Zn₂₆GaS₂₇ [F-43m] / DFT-PBEsol / shear modulus 30 GPa / Young's modulus 80 GPa
HgCd₂Te₃(010) slab [Cc] / the study of adsorption in HSE06 (starting from r2SCAN+rVV10's structures) / adsorption energy of O by HSE06 2.44 eV / adsorption energy of S by HSE06 0.82 eV / adsorption energy of O less that of S by HSE06 1.63 eV
ScMoO₃ [R-3] / r2SCAN+U / formation energy -2.91 eV/atom
LiNbO3-type ZnSnO₃ / DFT-HSE06 / calculated band gap 3.20 eV; vs observed: band gap = 3.4 eV
Hf₅CuPb₃ [P6₃/mcm] / DFT-r2SCAN / net magnetic moment 0.00 μB/atom
Cu₈PdAl₁₅O₃₂ [C2/m] / r2SCAN+U (remark: the magnetic order is undecided) / largest atomic moment 0.70 μB / magnetisation 0.15 T / size of the spin polarisation at Fermi level 100 % / lead of parallel spins over the best other order 3 meV per magnetic atom
La4PtO8 [C2/m], (021) surface / r2SCAN+U+rVV10 / surface energy 1.16 J/m2
CeCo₃Ga₂(10-10) slab [P-62m] / DFT-r2SCAN / adsorption energy of H by r2SCAN -0.57 eV